Calculated properties

Compound; Case; Functional; Average length of the stretching bonds [Å]
α-cristobalite SiO2(101) with 4.9 single silanols per nm²; "band of the Hf-O stretch of OH bonded to Hf (mixed with the bend of OH bonded to Hf; the 2nd highest in wavenumber of 3 such; one mode per cell) at the reacting site before the step Hf-O-H* + AlMe3 → Hf-O-AlMe2* + CH4 (earlier: HfCl4 binds at O-H and loses Cl as HCl, then H2O replaces the grafted group's Cl with OH, releasing HCl (three times)), 1.6 nm² cell"; PBEsol; 1.993